DFT results

The reaction Ru(tmm)(CO)3 → Ru(tmm)(CO)2* + CO (Ru(tmm)(CO)3 = tricarbonyl(trimethylenemethane)ruthenium) at a full inhibitor layer of benzoic acid (bound by PhCOOH + OH* → C7H5O2* + H2O; 0.7 per nm²) on methyl-terminated amorphous SiO2 with residual OH (2.8 Si-CH3 and 1.4 OH per nm²), a model of SiOCH (surface cell area 1.45 nm²) was studied in r2SCAN+rVV10 (remark: one patch of a glass that a learned potential made; the slab may have a lower form), where its Bader net atomic charge of the reacting O at the saddle point equals -1.67 e, its Bader net atomic charge of the reacting Ru at the saddle point equals 0.87 e and its Bader net atomic charge of the reacting C at the saddle point equals 1.15 e.